{"compound": "MoIr4Rh2Ga", "space_group": "P4/mmm", "method": "r2SCAN", "density of states N(E) averaged over approximately EF ± 0.4 eV [states/eV per atom]": 0.595, "VRH shear modulus G [GPa]": 170.3, "Young's modulus (Voigt–Reuss–Hill average) [GPa]": 431.6, "C11 [GPa]": 566.1, "C12 [GPa]": 131.5, "C13 [GPa]": 224.4}
{"compound": "ZrV4Mo", "space_group": "F-43m", "system": "neutral vacancy on the vanadium sublattice, 24 atoms per supercell", "method": "PBEsol", "density of states N(E) averaged over approximately EF ± 0.4 eV [states/eV per atom]": 1.214}
{"compound": "BaCoGa4", "space_group": "Pmma", "system": "substitutional Au on the Co site, 1 out of 4", "method": "OFR2", "density of states N(E) averaged over approximately EF ± 0.4 eV [states/eV per atom]": 0.405}
{"compound": "Zr8Ga4CN3", "space_group": "P-3m1", "system": "neutral vacancy on the Zr sublattice (site 3 of 4), 48 atoms per supercell", "method": "PBEsol", "density of states N(E) averaged over approximately EF ± 0.4 eV [states/eV per atom]": 0.365}
{"compound": "Y8Ge5Sn", "space_group": "I-4", "system": "substitutional Sb on the Ge site (site 1 of 2), 1 out of 10", "method": "HSE06", "density of states N(E) averaged over approximately EF ± 0.4 eV [states/eV per atom]": 0.474}
{"compound": "Ti5Ir6Zn", "space_group": "C2/m", "system": "neutral Zn antisite on the Ti site (site 3 of 3), 24 atoms per supercell", "method": "optPBE-vdW", "density of states N(E) averaged over approximately EF ± 0.4 eV [states/eV per atom]": 0.576}
{"compound": "LaPdGa", "space_group": "P-62m", "method": "r²SCAN+SOC", "density of states N(E) averaged over approximately EF ± 0.4 eV [states/eV per atom]": 0.585}
{"compound": "BaMgAl2Si", "space_group": "Imm2", "system": "neutral Mg antisite on the Al site (4-fold site), 25 atoms per supercell", "method": "r²SCAN+D3(BJ)-ATM", "density of states N(E) averaged over approximately EF ± 0.4 eV [states/eV per atom]": 0.263}
{"compound": "LiEuPSe4", "space_group": "Ama2", "method": "PBEsol", "density of states N(E) averaged over approximately EF ± 0.4 eV [states/eV per atom]": 1.292, "spin polarization P close to the Fermi level [%]": 95.75, "largest atomic spin magnetic moment [μB]": 6.783}
{"compound": "Y2Pt4InGa3", "space_group": "P-4m2", "system": "neutral Y antisite on the Ga site (8-fold site), 30 atoms per supercell", "method": "r²SCAN+SOC", "density of states N(E) averaged over approximately EF ± 0.4 eV [states/eV per atom]": 0.475}
{"compound": "Pd2AuTe6", "space_group": "P-31m", "system": "neutral Pd antisite on the Te site, 27 atoms per supercell", "method": "HSE12s", "remark": "doubtful: the cells may differ in a second way, such as a distortion that only some of them made, so their differences needn't come from the stated change", "density of states N(E) averaged over approximately EF ± 0.4 eV [states/eV per atom]": 0.385}
{"compound": "Co7Ni2AgCu2", "space_group": "Cm", "system": "neutral Ag antisite on the Ni site (next to 1 Ag, 7 Co, 3 Cu and 1 Ni), 36 atoms per supercell", "method": "PBEsol", "density of states N(E) averaged over approximately EF ± 0.4 eV [states/eV per atom]": 1.155, "spin polarization P close to the Fermi level [%]": -69.61, "net magnetic moment of the simulation cell (spin only) [μB]": 37.22, "largest atomic spin magnetic moment [μB]": 1.691}
{"compound": "D011 nickel trialuminide", "system": "substitutional Ag on the Ni site, 1 out of 8", "method": "PBEsol", "density of states N(E) averaged over approximately EF ± 0.4 eV [states/eV per atom]": 0.288}
{"compound": "Rh3Cu", "space_group": "I4/mmm", "system": "neutral Rh vacancy (site 1 of 2), 32-atom cell", "method": "HSE03", "density of states N(E) averaged over approximately EF ± 0.4 eV [states/eV per atom]": 0.895}
{"compound": "BaLaZn2Si2", "space_group": "P-3m1", "system": "substitutional Rb on the Ba site, 25% Rb substitution", "method": "PBEsol", "density of states N(E) averaged over approximately EF ± 0.4 eV [states/eV per atom]": 0.459}
{"compound": "SrAg2GaGe", "space_group": "I4mm", "system": "substitutional Pb on the Ag site, 1 out of 10", "method": "r²SCAN+SOC", "density of states N(E) averaged over approximately EF ± 0.4 eV [states/eV per atom]": 0.349}
{"compound": "Hf3PdNi2Al3", "space_group": "P-62m", "system": "Co substituting for Ni, 16.7% Co", "method": "PBEsol", "density of states N(E) averaged over approximately EF ± 0.4 eV [states/eV per atom]": 0.462}
{"compound": "La2GaAl7", "space_group": "P4mm", "system": "neutral native Ga interstitial, 30 atoms per supercell", "method": "MS-PBEl", "density of states N(E) averaged over approximately EF ± 0.4 eV [states/eV per atom]": 0.468}
{"compound": "Ag5Cu3", "space_group": "R-3m", "system": "substitutional Pd on the Ag site (site 2 of 3), 1 out of 20", "method": "BEEF-vdW", "density of states N(E) averaged over approximately EF ± 0.4 eV [states/eV per atom]": 0.284}
{"compound": "CaMgPd2Si2", "space_group": "P-3m1", "system": "Au substituting for Pd, 1 in 18", "method": "HLE17", "density of states N(E) averaged over approximately EF ± 0.4 eV [states/eV per atom]": 0.424}
{"compound": "Zr5Te4", "space_group": "I4/m", "method": "MS2", "density of states N(E) averaged over approximately EF ± 0.4 eV [states/eV per atom]": 0.654}
{"compound": "PdCu2In", "space_group": "P4/mmm", "system": "neutral vacancy on the In sublattice, 32 atoms per supercell", "method": "LDA", "density of states N(E) averaged over approximately EF ± 0.4 eV [states/eV per atom]": 0.338}
{"compound": "Ba2Rh5Ge4", "space_group": "Fmmm", "system": "neutral vacancy on the Rh sublattice (site 1 of 3), 33 atoms per supercell", "method": "HSE06", "density of states N(E) averaged over approximately EF ± 0.4 eV [states/eV per atom]": 0.333}
{"compound": "TaWSSe3", "space_group": "P3m1", "method": "HSE06", "density of states N(E) averaged over approximately EF ± 0.4 eV [states/eV per atom]": 0.295}